Ba2AgAuAs2 in P-6m2, hexagonal
functional: LDA
density: 7.816 g cm⁻³
average nearest-neighbor distance: 2.868 Å
unit-cell parameter a: 4.500 Å
c lattice constant: 8.835 Å
average As-site bond length (3 nearest neighbors): 2.598 Å

ReNbMo2S8 in P-6m2, hexagonal
functional: PBE+D3(BJ)
density: 5.742 g cm⁻³
average nearest-neighbor distance: 2.412 Å
unit-cell parameter a: 3.201 Å
c lattice constant: 23.71 Å
average Nb-site bond length (6 nearest neighbors): 2.443 Å

ordered Sn0.5Si0.5O2 in C222_1, orthorhombic
functional: PBE
density: 3.352 g cm⁻³
average nearest-neighbor distance: 1.700 Å
unit-cell parameter a: 7.425 Å
b: 7.431 Å
c lattice constant: 7.570 Å
average Sn-site bond length (4 nearest neighbors): 1.952 Å

Cu3AgBr4 in P-43m, cubic, -2% biaxial strain in the (001) plane
functional: PBE
density: 5.084 g cm⁻³
average nearest-neighbor distance: 2.518 Å
minimum first-shell distance around Ag: 2.697 Å
distance from Ag to its farthest first-shell neighbor: 2.697 Å
relative change in the (001) interplanar spacing: 3.075 %